Calculations on the reaction [C2H3O2]* + Ru(tmm)(CO)3 → [C2H3O2]Ru(tmm)(CO)2* + CO (Ru(tmm)(CO)3 = tricarbonyl(trimethylenemethane)ruthenium) at a full inhibitor layer of acetic acid (bound by AcOH + OH* → C2H3O2* + H2O; 6.7 per nm²), less one molecule per cell, on amorphous HfO2 with 6.7 OH/nm² (at a gas pressure of 10 Pa, in a 1.19 nm² simulation cell) with transition-state theory on HSE06-D3(BJ)//r2SCAN+rVV10 (remark: not checked against measurements; an unconfirmed saddle; one patch of a glass that a learned potential made; with estimated vibrations) yield an activation energy of the reaction from the adsorbed state, from the local Arrhenius slope at 250 °C of 1.74 eV, a log10(k/s⁻¹) from the adsorbed state at 250 °C of -3.5, a common logarithm of the rate coefficient for the reverse process (per second) at 250 °C of 5.8 and a log10 of the reactive uptake coefficient at 250 °C of -16.8.
With transition-state theory on HSE06-D3(BJ)//r2SCAN+rVV10, we obtain for the reaction O-H* + Ru(C6H6)(chd) → O-Ru(C6H6)(chd·H)* (Ru(C6H6)(chd) = (benzene)(1,3-cyclohexadiene)ruthenium) at a full inhibitor layer of acetic acid (bound by AcOH + OH* → C2H3O2* + H2O; 0.7 per nm²) on methyl-functionalized amorphous SiO2 (model of SiOCH) with 2.8 Si-CH3/nm² and 1.4 OH/nm² (at a gas pressure of 10 Pa, in a 1.45 nm² simulation cell) (remark: not checked against measurements; a spectator ligand has slipped on or left its metal; from a constrained structure, not a true saddle; one patch of a glass that a learned potential made; the slab may have a lower form; with estimated vibrations) an activation energy of the reaction from the adsorbed state, from the local Arrhenius slope at 250 °C of 2.22 eV, a log10(k/s⁻¹) from the adsorbed state at 250 °C of -9.9, a common logarithm of the rate coefficient for the reverse process (per second) at 250 °C of 6.1 and a log10 of the forward rate per site in s⁻¹ at 250 °C, ignoring the reverse reaction of -18.0.
Calculations on the reaction SiH2I2 → SiH2I* + I* at a full inhibitor layer of butanethiol (bound by BuSH → C4H9S* + ½ H2; 5.6 per nm²), less one molecule per cell, on bare TiN(100) slab (at a gas pressure of 10 Pa, in a 1.78 nm² simulation cell) with transition-state theory on rev-vdW-DF2//r2SCAN+rVV10 (remark: not checked against measurements; from a constrained structure, not a true saddle; the reference layer relaxed to a lower form; the top may be a constrained point on the way into the layer; with estimated vibrations) yield an activation energy of the reaction from the adsorbed state, from the local Arrhenius slope at 400 °C of 0.47 eV, a log10(k/s⁻¹) from the adsorbed state at 400 °C of 8.6, a common logarithm of the rate coefficient for the reverse process (per second) at 400 °C of 8.2 and a log10 of the forward rate per site in s⁻¹ at 400 °C, ignoring the reverse reaction of -2.4.
With transition-state theory on r2SCAN+rVV10, we obtain for the reaction N-H* + Hf(OiPr)4 → N-Hf(OiPr)3* + iPrOH (Hf(OiPr)4 = tetraisopropoxohafnium) at a full inhibitor layer of acetylacetone (enol) (bound by Hacac + NH2* → C5H7O2* + NH3; 3.4 per nm²) on amorphous Si3N4, surface groups: 4.3 NH2/nm² + 4.3 NH/nm² (at a gas pressure of 10 Pa, in a 1.16 nm² simulation cell) (remark: not checked against measurements; crowded by its periodic images; from a constrained structure, not a true saddle; its edge-sharing tetrahedra may be unusually reactive; one patch of a glass that a learned potential made; the slab has a lower form; with estimated vibrations) an activation energy of the reaction from the adsorbed state, from the local Arrhenius slope at 250 °C of 5.42 eV, a log10(A / s⁻¹) for the reaction from the adsorbed state at 250 °C of 13.1 and a log10(k/s⁻¹) from the adsorbed state at 250 °C of -39.1.
Calculations on the reaction SiMe3(NMe2) → C5H14NSi* + H* (by C-H scission, on the surface's metal atoms; SiMe3(NMe2) = (dimethylamino)trimethylsilane) on W(110), with half a layer of O in threefold hollows (2×1) (1.13 nm² cell, gas at 10 Pa) with transition-state theory on rev-vdW-DF2//r2SCAN+rVV10 (remark: this method missed its lab check on sticking probabilities; a lower path may exist) yield an activation energy of the reaction from the adsorbed state, from the local Arrhenius slope at 250 °C of 0.20 eV, a log10(k/s⁻¹) from the adsorbed state at 250 °C of 11.6, a common logarithm of the rate coefficient for the reverse process (per second) at 250 °C of 11.9 and a log10 of the reactive uptake coefficient at 250 °C of -0.6.
With transition-state theory on optB88-vdW//r2SCAN+rVV10, we obtain for the reaction Hf(NEtMe)4 → C12H31HfN4* + H* (by C-H scission; Hf(NEtMe)4 = tetrakis(ethylmethylamido)hafnium) at a full inhibitor layer of butanethiol (bound by BuSH → C4H9S* + ½ H2; 5.7 per nm²), less one molecule per cell, on clean ruthenium (0001) surface (at a gas pressure of 10 Pa, in a 1.57 nm² simulation cell) (remark: not checked against measurements; with estimated vibrations) an activation energy of the reaction from the adsorbed state, from the local Arrhenius slope at 250 °C of 1.88 eV, a log10(k/s⁻¹) from the adsorbed state at 250 °C of -8.4, a common logarithm of the rate coefficient for the reverse process (per second) at 250 °C of 8.5 and a log10 of the reactive uptake coefficient at 250 °C of -20.2.
Calculations on the reaction RuO4 → RuO3* + O* on clean copper (111) surface (at a gas pressure of 10 Pa, in a 0.88 nm² simulation cell) with transition-state theory on rev-vdW-DF2//r2SCAN+rVV10 (remark: this method missed its lab check on sticking probabilities; a higher saddle may lie on the way) yield an activation energy of the reaction from the adsorbed state, from the local Arrhenius slope at 250 °C of 0.78 eV, a log10(k/s⁻¹) from the adsorbed state at 250 °C of 5.6, a common logarithm of the rate coefficient for the reverse process (per second) at 250 °C of 8.6 and a log10 of the forward rate per site in s⁻¹ at 250 °C, ignoring the reverse reaction of 4.2.
Calculations on the reaction Mo(CO)6 → Mo(CO)5* + CO at a full inhibitor layer of pyridine (bound by pyridine → pyridine*; 0.9 per nm²) on amorphous Al2O3 with 7.2 OH/nm² (at a gas pressure of 10 Pa, in a 1.11 nm² simulation cell) with transition-state theory on r2SCAN+rVV10 (remark: not checked against measurements; one patch of a glass that a learned potential made; the slab has a lower form; with estimated vibrations) yield an activation energy of the reaction from the adsorbed state, from the local Arrhenius slope at 250 °C of 1.11 eV, a log10(A / s⁻¹) for the reaction from the adsorbed state at 250 °C of 12.3, a log10(k/s⁻¹) from the adsorbed state at 250 °C of 1.6, a common logarithm of the rate coefficient for the reverse process (per second) at 250 °C of 7.0 and a log10 of the reactive uptake coefficient at 250 °C of -7.4.